Computed values

At the DFT (PBEsol) level, InCo2Y (001) (Pmma) (21.2 Å film) shows a surface energy of 0.91 J/m2.